Calculated properties

Compound	Case	Method	Remark	Result
initially bare ZrN(100), after adsorbing 19.1 S per nm²	reaction 1/2 S2(g) → S(surface), 0.84 nm² cell	RPBE//r2SCAN+rVV10	not checked against measurements; a rebuilt layer, which a real surface needn't reach; the slab may be too thin	mean energy change of the reaction on going from zero to this coverage -0.93 eV; mean reaction energy between 14.3 nm⁻² and this coverage -0.06 eV
rutile GeO2:Hf (P42/mnm) with Hf_Ge on 6.25% of Ge sites, 2.2×10²¹ cm⁻³	periodically repeated neutral dopants, lattice constants fixed at the undoped r2SCAN values, no SOC	r²SCAN	not checked against measurements	conduction electron group velocity as a fraction of the undoped band's at the filling level for one electron per dopant atom, corrected for folding by the dopant superlattice 0.98; spectral weight of the unfolded conduction band at the hypothetical E_F for n = N_dopant 90 %; projection of the conduction band onto Hf atoms at the Fermi energy for one electron per dopant atom 1.4 %; host CB weight on the substitution site before doping (at E_F for one electron per dopant) 3.3 %
amorphous InGaZnO_x (In/Ga/Zn molar ratio 3/1/2)	H atom (neighbours Ga at 1.66 Å (which has 4 O), Zn at 1.70 Å (4 O); nearest O at 2.46 and 2.56 Å) at an O vacancy holding two H (charge 0; as two H on metals; the missing O was bonded to 2 In, 1 Ga and 1 Zn; nearest metals In at 2.0 Å, In at 2.2 Å, Ga at 2.3 Å, Zn at 2.8 Å and Ga at 3.3 Å)	LAK on r2SCAN geometries	such values missed their lab check, which had only other elements; a learned potential made the glass; includes a lasting rearrangement of the glass	quadrupolar coupling C_Q(²H) 0.088 MHz; asymmetry parameter of the nuclear quadrupole interaction 0.15
antiparallel bilayer of MoGe2N4 sliding from AbBcBbA BaAcAaB to AbBcBbA CbBaBbC stacking	site letters run upward through the stack, cations lowercase and anions uppercase	LDA	not checked against measurements	lattice constant set equal to that of the freestanding monolayer 2.979 Å; sliding barrier (out of AbBcBbA BaAcAaB stacking) 47.39 meV per unit cell; sliding barrier per area (out of AbBcBbA BaAcAaB stacking) 6.167 meV/Å²; sliding barrier (out of AbBcBbA CbBaBbC stacking) 0.60 meV per unit cell; peak interlayer shear stress (out of AbBcBbA BaAcAaB stacking) 1273 MPa
Ge in fcc Ir at the Σ = 11 symmetric tilt boundary, GB plane (113), rotation axis [1-10]	solute concentration at the boundary of 1 atom/0.86 nm²	RPBE	only its sign in r2SCAN was checked against measurements	solute-induced change in the work of separation per solute atom in the Rice-Wang model, solute staying where cleavage leaves it (negative = embrittling) -1.43 eV
amorphous HfO2 with 6.7 OH per nm²	surface O atom (bonded to H and Hf, and to Ta of the adsorbate; donating an H bond to O; 1.5 Å below the adsorbate-free surface's top heavy atom) beside intact adsorbed TaF5, coverage 0.84 per nm²	r2SCAN on r2SCAN+rVV10 geometries	one small patch, and a learned potential made the glass	ground-state partial charge on O from Bader analysis -1.32 e; Bader atomic charge q(O) in the core-hole final state, hole charge counted -0.81 e
(110)-oriented BaTiO3/BaSnO3 perovskite superlattice	3 and 1 cation planes in turn, stress-free, space group Pmm2	DD-PBE0 on r2SCAN+rVV10 geometries	not checked against measurements	theoretical E_gap 3.93 eV
bare Ru(0001)	band of the Ru-C stretch of C bonded to O and Ru (one mode per cell) at the reacting site before the step W(CO)5* → W(CO)4* + CO* (earlier: W(CO)6 dissociates at its bond to CO), 1.0 nm² cell	r2SCAN+rVV10	-	⟨d⟩ of the stretching bonds 1.883 Å; bond-parallel Cartesian force constant k_∥ between the two bonded atoms 10.9 eV/Å²
theta-Al2O3	vacancy-nitrogen pair (V_{Al}–N_{O}), charge +3, spin 1/2, on the Al site with 4 O at a mean 1.77 Å and the O site with 3 Al at a mean 1.83 Å, about Cs symmetry, nucleus: O with 3 Al at 1.78 to 1.86 Å, 3.75 Å from the atom with the most spin	HSE06	-	¹⁷O hyperfine coupling (A_xx + A_yy + A_zz)/3 -6.14 MHz; anisotropic part b of the ¹⁷O hyperfine interaction (A∥ = a_iso + 2b) -1.64 MHz; nuclear quadrupole coupling constant of ¹⁷O 3.64 MHz; nuclear quadrupole coupling asymmetry η 0.16; spin density integrated over the atom's Voronoi cell 0.009 electrons; s-projected spin magnetization within the atom's PAW sphere 0.001 electrons
O vacancy with 2 La in place of 2 Hf beside it near the interface of amorphous HfO2 on monolayer WSe2	2.0 Å into the a-HfO2 from interface 1	HSE06+D3(BJ)	one site in one model; shallow levels aren't counted	stable net charge for a Fermi energy anywhere between the band edges of the WSe2 monolayer 0.00 e
reaction RhCp(CO)2* + O* → Rh(CO)2* + cyclo[CH(O)CHCHCHCH]* on Rh(100)	-	harmonic transition-state theory on optB88-vdW//rev-vdW-DF2	the same calculation in rev-vdW-DF2 missed its lab check on barriers; an adsorbate's ring lies on the surface, and has nearly left its metal; the path's real top is probably higher; only an estimate, as no saddle converged	log₁₀(k_1/s⁻¹), forward step, per site with θ = 1 for each adsorbed reactant, T = 200 °C 0.1; log₁₀(k_1/s⁻¹), forward step, per site with θ = 1 for each adsorbed reactant, T = 300 °C 2.3; log₁₀(k_1/s⁻¹), forward step, per site with θ = 1 for each adsorbed reactant, T = 400 °C 3.7
amorphous In-Ga-Zn oxide (In:Ga:Zn = 2:3:1)	O atom (bonded to 4 Ga; 2.62 Å from the defect) at an O vacancy holding two H (charge +2; as one H on metal and a hydroxyl; the missing O was bonded to 1 In, 2 Ga and 1 Zn; nearest metals Ga at 1.8 Å, Ga at 2.3 Å, In at 2.4 Å, Zn at 2.8 Å and Ga at 3.4 Å)	HSE06 on r2SCAN geometries	such values missed their lab check; a learned potential made the glass; the sign means little, as η is near 1	¹⁷O NMR quadrupolar coupling parameter C_Q -3.63 MHz